Calculated properties

bare CoSi2(111), ending in a Si-Co-Si trilayer versus amorphous SiO2 with 4.1 OH per nm², initial uptake of HfCl4 with no inhibitor, precursor at 10 Pa / transition-state theory on rev-vdW-DF2//r²SCAN+rVV10 (no better than guessing on published processes) (remark: this method missed its lab check on sticking probabilities; first steps on ideal surfaces, not a film's selectivity; one patch of a glass that a learned potential made; the limits are for a further step that takes 1 s or no time; the slab has a lower form; this approach missed its lab check on selectivity; uptake on CoSi2(111) may be too high) / lower-bound log₁₀ uptake-rate ratio, CoSi$_{2}$(111)/SiO$_{2}$, at 150 °C -6.7 / lower-bound log₁₀ uptake-rate ratio, CoSi$_{2}$(111)/SiO$_{2}$, at 250 °C -8.3 / lower-bound log₁₀ uptake-rate ratio, CoSi$_{2}$(111)/SiO$_{2}$, at 350 °C -9.0 / upper end of the estimated range of log10 of the CoSi$_{2}$(111)-to-SiO$_{2}$ uptake rate ratio at 150 °C 0.1 / upper end of the estimated range of log10 of the CoSi$_{2}$(111)-to-SiO$_{2}$ uptake rate ratio at 250 °C 0.4 / upper end of the estimated range of log10 of the CoSi$_{2}$(111)-to-SiO$_{2}$ uptake rate ratio at 350 °C 1.0